DFT results

[HSE06+D3] SO2 [P1], at 2 GPa (remark: doubtful: two programs disagree under rVV10): relative volume variation = -18.05 %
[r²SCAN] AlBN2 [P3m1], at 10 GPa: relative volume variation = -3.538 %
[r²SCAN] GaInB2N4 [I-42m], at 4.5 GPa: relative volume variation = -1.779 %
[r²SCAN] AlIn3As2Sb2 [P3m1], at 6 GPa: relative volume variation = -9.058 %
[PBEsol] Cd2Br3Cl3 [C2], at 1 GPa: relative volume variation = -19.89 %
[r²SCAN] Ga2Au2ScCa [P-3m1], at 4 GPa: relative volume variation = -4.874 %
[r2SCAN+rVV10] CoI3 [R-3], at 4.5 GPa: relative volume variation = -13.16 %
[HSE06] CdAgLaSb2 [P3m1], at 3 GPa: relative volume variation = -4.776 %